Computed values

Task: estimate the optB86b-vdW on r²SCAN geometries result for dissolved Nb in WSi2 (space group I4/mmm) (rich limits set by the pure elements or spontaneous vacancies, ignoring other compounds) (remark: the same calculation in r2SCAN missed its lab check; may not be converged with the cell's size; this route is in doubt).
Answer: equilibrium activation energy for diffusion by the W vacancy mechanism, relative to its most stable site (W-rich limit) 9.49 eV and activation energy for W-vacancy-mediated diffusion at equilibrium under Si-rich conditions, referenced to the most stable site 8.56 eV

Q: What does RPBE on r²SCAN geometries give for dissolved K in WC (space group P-6m2) (rich limits set by the pure elements or spontaneous vacancies, ignoring other compounds) (remark: the same calculation in r2SCAN missed its lab check; may not be converged with the cell's size; this route is in doubt)?
A: The equilibrium activation energy for diffusion by the W vacancy mechanism, relative to its most stable site (W-rich limit) is 7.88 eV and the activation energy for W-vacancy-mediated diffusion at equilibrium under C-rich conditions, referenced to the most stable site is 7.47 eV.